Calculated properties

Q: What does r2SCAN-D4//ωB97X-D3(BJ) give for the reactant complex of the gas-phase ligand exchange Ni(acac)2 + Al(CH3)3 → Ni(acac)(CH3) + Al(acac)(CH3)2 (triplet; acac: acetylacetonate) (remark: not checked against measurements; a ground state's spin is unsure)?
A: The enthalpy at 298 K relative to the separated reactants is -114.5 kJ/mol.

Task: estimate the PW6B95-D3(BJ)//ωB97X-D3(BJ) result for the reactant complex of the gas-phase abstraction Sc(MeCp)3 + OH → Sc(cyclo[C(CH2)CHCHCHCH])(MeCp)2 + H2O (doublet) (remark: not checked against measurements).
Answer: enthalpy at 298 K relative to the separated reactants -230.0 kJ/mol

Q: What does r2SCAN-D4//ωB97X-D3(BJ) give for the reactant complex of the gas-phase ligand exchange NbH2F3 + AlH3 → NbH3F2 + AlH2F (singlet) (remark: not checked against measurements)?
A: The enthalpy at 298 K relative to the separated reactants is -140.4 kJ/mol.

Task: estimate the r2SCAN-D4//ωB97X-D3(BJ) result for the reactant complex of the gas-phase oxidative addition Rh(C2H4)(acac) + CH3OH → RhH(C2H4)(CH3O)(acac) (singlet; acac: acetylacetonate) (remark: not checked against measurements).
Answer: enthalpy at 298 K relative to the separated reactants -107.3 kJ/mol

Task: estimate the PW6B95-D3(BJ)//ωB97X-D3(BJ) result for the pre-reaction complex of the gas-phase ligand exchange AlF3 + GeH4 → AlHF2 + GeH3F (multiplicity: singlet) (remark: not checked against measurements).
Answer: enthalpy at 298 K relative to the separated reactants -35.7 kJ/mol

Q: What does PBE0-D3(BJ)//ωB97X-D3(BJ) give for the product complex for the gas-phase ligand-exchange reaction Ti(CH3)2F2 + Al(CH3)3 → Ti(CH3)3F + Al(CH3)2F (multiplicity: singlet) (remark: not checked against measurements)?
A: The enthalpy at 298 K relative to the separated reactants is -89.3 kJ/mol.

Task: estimate the ωB97M-V//ωB97X-D3(BJ) result for the reactant-side complex (gas-phase protolysis, Al(C2H5)(CH3O)2 + CH3OH → Al(CH3O)3 + C2H6) (multiplicity: singlet) (remark: not checked against measurements).
Answer: enthalpy at 298 K relative to the separated reactants -90.3 kJ/mol

Q: What does ωB97M-V//ωB97X-D3(BJ) give for an intermediate of the gas-phase oxidative addition RhCl3 + N2H4 → Rh(NH2)2Cl3 (singlet, with both the old and the new bonds) (remark: not checked against measurements; a ground state's spin is unsure)?
A: The enthalpy at 298 K relative to the separated reactants is -190.6 kJ/mol.